DFT results

* trigonal AlInYN₃ [P-3m1], P-3m1 chemical order, 33% hetero-pairs: PBE static dielectric constant κ 60
* rhombohedral ordered Sc₀.₈In₀.₂N [R-3m]: PBEsol static dielectric constant κ 49
* α-CsCl [Pm-3m], at 1 GPa: PBEsol static dielectric constant κ 7; vs measured: CsCl (CsCl structure, Pm-3m) at ambient pressure: static permittivity = 7.03 (350 K)
* monoclinic LiCsH₄SO₅ [Cm]: PBE static dielectric constant κ 6